Simulation summary

With hybrid DFT (HSE06), we obtain for the neutral Zn vacancy (site 6 of 7) in rhombohedral S5SeTeZn7 in #160 (42 atoms/cell) (remark: doubtful: the k-mesh, or the interpolation on it, may be too coarse) a calculated max. energy gap near EF of 1.589 eV, a net μ_spin per cell of 0.500 Bohr magnetons and a maximum spin magnetic moment on a single atom of 0.078 Bohr magnetons. Calculations on the monoclinic In5Sn6 (110) surface in #12 (16.2 Å thin film) with hybrid DFT (HSE06) (remark: doubtful: it includes the strain energy of another functional's geometry) yield a specific surface energy of 0.28 J/m2. With EAM (force field), we obtain for trigonal Al8MoNiTaTi in #156 (remark: doubtful: it relaxed to a cell whose proportions differ from the given one's by over 8%) an elastic stiffness c44 of 29.16 GPa, a maximum phonon frequency at Γ (simulation cell) of 425.6 cm^-1, an enthalpy of mixing ΔH_mix from the P3m1 end members Ta2MoAl8Ni and Ti2MoAl8Ni of 19.90 meV atom⁻¹, a Voigt-Reuss-Hill Poisson ratio ν_VRH of 0.363, a longitudinal wave velocity of the polycrystalline aggregate of 5.221 km/s and a transverse elastic wave velocity in the polycrystal of 2.422 km/s. With mBJ, we obtain for a substitutional Cd impurity at the Al site in cubic AlBa2O6Sb in #225 (substituted fraction x = 1/4) a calculated max. energy gap near EF of 3.114 eV and a calculated HOMO-LUMO gap of 0.000 eV. Calculations on a two-dimensional crystal of monoclinic ordered InTe0.5Se0.5 in #8 (4 monolayers) with r2SCAN+D4 yield an orientationally averaged effective hole mass (harmonic average) of 0.720 m_e. With AM05, we obtain for Y substituting for Bi in La2BiO2 in I4/mmm (1 in 5) (remark: doubtful: it includes the strain energy of another functional's geometry) a ΔE_sub of 2.30 eV. Calculations on Pd substituting for Sc in thortveitite (Sc2Si2O7) in C2/m (25% Pd) with optB88-vdW yield a net μ_spin per cell of 1 Bohr magnetons and a maximum spin magnetic moment on a single atom of 0.588 Bohr magnetons. Calculations on the tetragonal As2BaPt2 (100) surface in #139 (4.5 Å thin film) with DFT-LDA yield a work function Φ of 3.52 eV. Calculations on the orthorhombic B4CrW3 (100) surface in #44 (7.7 Å thin film) with hybrid DFT (HSE06) yield a work function Φ of 4.57 eV. Calculations on tetragonal Pt2RhZn3 in #123 with DFT (PBEsol) (remark: without LO-TO splitting) yield a highest-frequency Γ mode without LO–TO splitting of 228 cm^-1. Calculations on Mn substituting for Cu in CuI2O6 in P21 (1 in 4) with hybrid DFT (HSE06) (remark: doubtful) yield a calculated max. energy gap near EF of 2.155 eV. With BEEF-vdW, we obtain for the (110) surface of Sc3Ni2Ga in P4/mmm (9.0 Å film) a work function Φ of 3.69 eV. Calculations on a substitutional W impurity at the Nb site in tetragonal AlCoNb in #107 (substituted fraction x = 1/9) with PET-OMat-S (machine-learned potential) yield a ΔE_sub of 0.39 eV. Calculations on the cubic BiIrTh (110) surface in #216 (4.8 Å thin film) with DFT (r2SCAN) yield an ionization energy of 3.44 eV. With r2SCAN+D3(BJ)-ATM, we obtain for the (10-10) surface of Be3N2 in P63/mmc (9.8 Å film) a conduction band minimum below the vacuum level of 1.89 eV. Calculations on the rhombohedral CaHSbZn (11-20) surface in #166 (8.6 Å thin film) with optB88-vdW yield a conduction band minimum below the vacuum level of 2.88 eV.